Simulation summary

## CrMnIrSi (F4̄3m, cubic), Sn_Si, 1 in every 8 substituted
r²SCAN results
substitution energy: 0.74 eV

## W2Cr2CN3 (P-6m2), Si substituting for C, 1 in 4
r²SCAN results
remark: doubtful
substitution energy: 1.43 eV

## Cd₃Zn₃Se₅Te (Cm, monoclinic), Al_Cd (site 2 of 3), 1 in every 9 substituted
GGA-PBEsol results
remark: doubtful
substitution energy: 0.48 eV

## NbRhCu₄ (F4̄3m, cubic), substitutional vanadium on the Nb site, 1 in every 4 substituted
GGA-PBEsol results
substitution energy: 1.02 eV

## AuAs₂F₁₂ (P1̄, triclinic), Cl_F (site 5 of 6), 1 in every 24 substituted
OFR2 results
remark: doubtful: it includes the strain energy of another functional's geometry
substitution energy: 1.23 eV

## ScOCl, Te substituting for Cl in a sheet, 1 in 8
rSCAN results
remark: doubtful: it includes the strain energy of another functional's geometry
substitution energy: 3.35 eV

## Ti₂CoGa (P4/mmm, tetragonal), Pd_Co, 1 in every 8 substituted
MACE-MPA-0 (machine-learned potential) results
substitution energy: 0.01 eV

## chalcopyrite cadmium tin phosphide, Pt_Sn, 1 in every 8 substituted
GAM results
substitution energy: 1.24 eV